Calculated properties

AlH(CH3)2 + CF3 → Al(CH3)2 + CHF3 (abstraction, gas phase)
functional: ωB97X-D3(BJ)
q_Hirshfeld(Al) in product 1: 0.37 e
C–H internuclear separation for the new bond in the second-listed product: 1.10 Å
second-product Mayer bond order for the newly created C–H bond: 0.99
q(C) (Hirshfeld, second product): 0.21 e